{"formula": "a 2-atom Ti cluster on Pt(111)", "case": "lowest form found, including any reaction with the surface", "xc": "DFT-PBEsol", "remark": "the same calculation in r2SCAN+rVV10 missed its lab check; includes a reaction with the surface", "energy gain per atom on clustering of isolated adatoms (positive if clustering is favourable) [eV]": 0.38, "detachment energy of one atom to an isolated adatom [eV]": 0.76, "excess energy per atom relative to the bulk metal [eV]": -1.92, "E_b = (E_slab + n E_atom − E_cluster/slab)/n [eV]": 7.74}